DFT results

Calculations on VRh₇ [#187] with r²SCAN+rVV10 yield a ΔH_f of -0.19 eV/atom.

Calculations on TiCu₃ [#221] with GGA-PBEsol yield a net magnetization of 0.25 μB per atom.